We ran harmonic transition-state theory on optB88-vdW//rev-vdW-DF2 on CH3C(CH3)NCCH(ads) → CH3C(CH2)NCCH(ads) + H(ads) on CoSi(100) with mixed Co/Si termination (remark: the same calculation in rev-vdW-DF2 missed its lab check on barriers) and found that its log10 k_fwd (s⁻¹) at 200 °C is 7.1, its log10 k_fwd (s⁻¹) at 300 °C is 8.0, its log10 k_fwd (s⁻¹) at 400 °C is 8.6, its base-10 logarithm of the per-site reverse rate constant in s⁻¹ at 300 °C and unit coverages is 7.2 and its log10 of the reactive sticking probability at 300 °C is 0.0. When Au migration by the vacancy mechanism in CoSi2 (Fm-3m) (on Si's site, paired with a vacancy of Si, rich limits set by the pure elements or spontaneous vacancies, ignoring other compounds) is calculated with PBEsol on r2SCAN geometries (remark: the same calculation in r2SCAN missed its lab check; diffusion in real samples may be far faster), the diffusion activation energy at the equilibrium vacancy concentration under Co-rich conditions is 2.21 eV and the diffusion activation energy at the equilibrium vacancy concentration under Si-rich conditions is 3.07 eV. We ran PBE0-D3(BJ)/SMD//B3LYP-D4 on silicon–oxygen bond hydrolysis by H2O(l) in hydrogen silsesquioxane modeled as the SiH(OSiH3)2–OSiH3 cluster (neat H₂O, associative path, 3 added explicit H₂O) (remark: this method missed its lab check; in ωB97M-V/SMD it lies below a neighboring minimum, so is no barrier from that side) and found that its relative Gibbs energy of TS2 (hydrogen transfer, 25 °C, separated reactants as zero) is 74.1 kJ/mol and its Gibbs energy of the third activated complex (breaking of the Si-O bond and transfer of H) minus that of the separated reactants at 25 °C is 75.4 kJ/mol. When an O atom (bonded to 1 In, 1 Ga and 2 Zn; 3.81 Å from the defect) at an O vacancy (charge +2; the missing O was bonded to 2 In and 2 Zn; nearest metals In at 2.0 Å, Zn at 2.4 Å, In at 2.5 Å, Zn at 3.2 Å and Zn at 3.3 Å) in amorphous In-Ga-Zn-O (In:Ga:Zn = 1:1:2) is calculated with DFT-r2SCAN (remark: not checked against measurements; a learned potential made the glass; includes a lasting rearrangement of the glass; without the cell's charged background, about 0.2 eV higher per unit of positive charge; with the core hole its sign may differ), the initial-state contribution to the O 1s binding energy shift from the average over O atoms in the defect-free film is 0.03 eV and the O 1s BE shift (initial state only, same atom, defective minus pristine) is 0.12 eV. We ran TASK on hcp Ru (P63/mmc) (remark: not checked against measurements) and found that its areal ballistic conductance for transport normal to the (0001) plane is 1.71 ×10¹⁵ S/m², its areal ballistic conductance for transport normal to the (10-10) plane is 1.45 ×10¹⁵ S/m², its areal ballistic conductance for transport normal to the (11-20) plane is 1.51 ×10¹⁵ S/m², its areal ballistic conductance for transport normal to the (10-11) plane is 1.66 ×10¹⁵ S/m² and its ⟨G/A⟩ in the ballistic limit, averaged over all plane normals is 1.66 ×10¹⁵ S/m². We ran DFT-r2SCAN on an In atom (bonded to 5 O; 3.78 Å from the defect) at an O vacancy holding one H (charge +1; as H on metal; the missing O was bonded to 1 In and 2 Ga; nearest metals Ga at 1.8 Å, In at 1.9 Å, Ga at 2.2 Å, Ga at 3.6 Å and Ga at 3.7 Å) in amorphous In-Ga-Zn-O (In:Ga:Zn = 1:2:1) (remark: such values missed their lab check, which had only other elements; a learned potential made the glass; includes a lasting rearrangement of the glass) and found that its QCC C_Q for In-115 is 203 MHz and its EFG tensor asymmetry is 0.39. We ran DFT-r2SCAN on a Ga atom (bonded to 4 O; 2.77 Å from the defect) at an O vacancy holding one H (charge -1; as H on metal; the missing O was bonded to 1 In and 2 Ga; nearest metals Ga at 1.5 Å, In at 1.6 Å, Ga at 2.3 Å, Ga at 3.3 Å and Zn at 3.6 Å) in amorphous In-Ga-Zn oxide (In:Ga:Zn = 1:4:1) (remark: not checked against measurements; a learned potential made the glass; metals trap two of the electrons, and in HSE06 such forms are almost never as stable as charge +1; without the cell's charged background, about 0.2 eV higher per unit of positive charge; with the core hole its sign may differ) and found that its initial-state contribution to the Ga 1s binding energy shift from the average over Ga atoms in the defect-free film is 0.23 eV and its Ga 1s BE shift (initial state only, same atom, defective minus pristine) is -0.02 eV. When the reaction MoO2Cl2 → MoOCl2* + O* at a full inhibitor layer of (dimethylamino)trimethylsilane (bound by SiMe3(NMe2) → SiC5H14N* + ½ H2; 2.0 per nm²), less one molecule per cell, on clean Co(0001) (lateral cell area 1.47 nm², under 10 Pa of gas) is calculated with transition-state theory on optB88-vdW//r2SCAN+rVV10 (remark: not checked against measurements; with estimated vibrations), the log10 of the rate constant from the adsorbed state in s⁻¹ at 400 °C is 9.0. When gaseous PEt2 is calculated with ωB97M-V//PBE0-D3(BJ), the electronic ground-state spin multiplicity is 2. When a nearest-neighbor As(Si)–C(Si) pair in silicon (μ_tot(q = 0) = 1 μB, μ_tot(q = -1) = 0 μB) is calculated with DFT-r2SCAN (remark: the pair isn't bound at some charges; such values missed their lab check), the energy released on relaxing charge state 0 from the equilibrium geometry of charge state -1 to its own is 0.11 eV, the Huang-Rhys parameter for charge state 0, from the relaxed geometry of charge state -1 is 3.8, the effective phonon energy at charge 0, 0/-1 configuration coordinate is 30 meV, the energy released on relaxing charge state -1 from the equilibrium geometry of charge state 0 to its own is 0.11 eV, the Huang-Rhys parameter for charge state -1, from the relaxed geometry of charge state 0 is 3.6 and the effective phonon energy at charge -1, 0/-1 configuration coordinate is 31 meV. When the reaction O(surface) + 2 HCl(g) → 2 Cl(surface) + H2O(g) on initially clean a-Al2O3 after O → 2 Cl exchange at 2.7 O sites per nm² (1.11 nm² slab cell) is calculated with RPA@PBEsol//r2SCAN+rVV10 (remark: not checked against measurements; a rebuilt layer, which a real surface needn't reach; one patch of a glass that a learned potential made), the integral reaction energy at this coverage, averaged from zero coverage is -1.36 eV. When a free-standing (111) slab of polar orthorhombic (Pca21) HfO2 with 8 cation layers (Ps along c, 1 × (OH⁻ on the + face, H⁺ on the − face) adsorbed per cell of area 45 Å²) is calculated with r2SCAN+rVV10 (remark: not checked against measurements; sensitive to the arrangement of H; the k-mesh can miss a band edge), the IP of the P+ surface is 6.52 eV, the IE of the P⁻ face is 5.82 eV, the P+ surface electron affinity is 2.26 eV, the P− surface electron affinity is 1.56 eV and the calculated band gap (counting any surface states) is 4.26 eV. We ran r2SCAN ΔSCF on a Zn atom (neighbours O at 1.92, 1.94 and 2.22 Å; H at 1.62 Å; nearest metal Ga at 3.29 Å; 1.62 Å from the defect) at interstitial H (charge -1; as H on metal; nearest metals Zn at 1.6 Å, Ga at 1.8 Å, In at 3.0 Å, In at 3.2 Å and Zn at 3.3 Å) in amorphous In-Ga-Zn-O (In:Ga:Zn = 2:1:1) (remark: not checked against measurements; a learned potential made the glass; usually not the lowest form at this charge; without the cell's charged background, about 0.2 eV higher per unit of positive charge) and found that its zinc 2p core-level binding energy minus its mean value in the film without defects is -0.09 eV. We ran r2SCAN+rVV10 on single Pt atom on free-standing monolayer 1H-WSe2 with a V_WSe3 vacancy complex (one W and three neighbouring Se, cut from the upper face) (remark: this method missed its lab check) and found that its −ΔE_ads at the most stable site, relative to the free atom is 6.71 eV, its energy at the most stable site relative to bulk Pt is -0.60 eV and its ΔE at the most stable site, relative to an adatom on the defect-free sheet is -4.02 eV. When the reaction SiH2Cl2(g) → SiH2Cl* + Cl* (dissociative adsorption; the two halves go to the two atoms of one dimer) at whichever two nearby dimer atoms give the lowest path (bare Si and bare Si) on clean Ge(001)-2×1, with its top layer of Si (2.56 nm² cell) is calculated with rev-vdW-DF2//r2SCAN+rVV10 (remark: r2SCAN+rVV10 missed its lab check on barriers), the ΔE‡ (from the adsorbed state) is 0.07 eV, the relative energy of the transition state (zero = separated reactants) is -0.28 eV, the activation energy for the back reaction is 1.78 eV and the overall energy barrier (largest rise from any state to a later one) is 0.07 eV. We ran ωB97X-D3(BJ) on the transition state of the gas-phase protolysis Si(CH3)3(N(CH3)2) + HI → SiI(CH3)3 + HN(CH3)2 (singlet pathway, elementary step 2 of 2) and found that its H-N internuclear distance for the bond formed in going from reactants to products is 1.02 angstrom and its hydrogen-nitrogen bond order from Mayer analysis for the bond that the reaction forms is 0.91. We ran DFT-HSE06 on substitutional N on the O site in amorphous Ga-Zn-O (Ga:Zn = 2:1) (O site, d(Ga–O) = 1.84, 1.86, 1.87 Å in the defect-free cell, EF = E_CBM, chemical potentials from ½N2 and ½O2) (remark: a learned potential made the glass; not checked against measurements, and a related check on crystals missed; a single hole may be bound too weakly; one site in one model) and found that its formation energy in charge state 0 is 4.61 eV. We ran LAK on the Ba-Sn compound BaSn3 (No. 194) (crystal structure from r2SCAN) and found that its ρλ along the a axis at constant λ is 48.8 ×10⁻¹⁶ Ω m², its (ρ₀λ)_c, constant mean free path is 8.39 ×10⁻¹⁶ Ω m² and its product of bulk resistivity and electron mean free path ρ0λ (constant λ, conductivity averaged over directions) is 18.7 ×10⁻¹⁶ Ω m². When CH3* on Al-terminated γ-TiAl(110) (slab cell with a surface area of 1.37 nm²) is calculated with rev-vdW-DF2 (remark: not checked against measurements; the surface itself rearranges; at best metastable in rev-vdW-DF2), the mean adsorption energy per adsorbate at 8.8 per nm² (negative values mean binding) is -1.92 eV, the mean adsorption energy per adsorbate at 11.7 per nm² (negative values mean binding) is -1.81 eV and the mean adsorption energy per adsorbate at 14.6 per nm² (negative values mean binding) is -1.39 eV. We ran RPBE-D3//r2SCAN+rVV10 on GaMe3 adsorbed on 4H-SiC(0001), with one H on each top Si atom (intact molecule, surface coverage 1.02 nm^-2) (remark: not checked against measurements) and found that its E_ads (negative for stable adsorption) is -0.37 eV. We ran DFT-PBEsol on Hf-substituted perovskite SrTiO3 (1 Hf on Ti sites per 4 formula units) ((110) epi film, biaxial strain 0%, SG P1, pc axes a ≤ b, single domain, 0 K, const. strain) (remark: the same calculation in r2SCAN+rVV10 missed its lab check; for one orientation of the dopants; seems to include a switch that may be irreversible; the cell is polar, so this may be a frozen ferroelectric's response; r2SCAN+rVV10 missed a lab check of how strain shifts anatase's soft mode; omits the quantum motion that keeps real SrTiO3 non-polar) and found that its out-of-plane polarization change ΔP⊥ under a field of 1 MV/cm applied in the softer sense is 34.94 μC/cm2 and its out-of-plane Wst at 1 MV/cm (softer field polarity) is 9.03 J/cm³. We ran r2SCAN on r2SCAN+rVV10 geometries on intact adsorbed tricarbonyl(2,3-dimethylbutadiene)ruthenium on Mo(110) with half a monolayer of O adsorbed at three-fold hollows in a (2×1) pattern (adsorbate coverage of 0.89 per nm²) (remark: at best metastable, as a reacted form is lower) and found that its work function (WF) of the surface with the adsorbed species is 4.22 eV. When a vacancy of Si in α-quartz SiO2 (P3221) (net spin 1 μB at charge -1 and 0 μB at charge -2, in a metastable form at charge -2) is calculated with DFT-HSE06 (remark: one charge is never the lowest (negative U); one vibration describes it poorly; such values missed their lab check), the Huang-Rhys parameter for charge state -1, from the relaxed geometry of charge state -2 is 45, the effective phonon energy at charge -1, -1/-2 configuration coordinate is 23 meV, the Huang-Rhys parameter for charge state -2, from the relaxed geometry of charge state -1 is 55, the effective phonon energy at charge -2, -1/-2 configuration coordinate is 23 meV, the emission linewidth at 0 K for electron capture by the -1 charge state is 0.59 eV and the emission bandwidth at 0 K for hole capture by a center of charge -2 is 0.54 eV. When a Zn atom (bonded to 4 O; 3.95 Å from the defect) at interstitial H (charge +1; as a hydroxyl; nearest metals Ga at 2.4 Å, In at 2.6 Å, Ga at 2.8 Å, Ga at 2.9 Å and Zn at 3.0 Å) in glassy InGaZnO4 is calculated with DFT-r2SCAN (remark: not checked against measurements; a learned potential made the glass; includes a lasting rearrangement of the glass; without the cell's charged background, about 0.2 eV higher per unit of positive charge; with the core hole its sign may differ), the initial-state contribution to the Zn 1s binding energy shift from the average over Zn atoms in the defect-free film is 0.07 eV and the Zn 1s BE shift (initial state only, same atom, defective minus pristine) is -0.04 eV.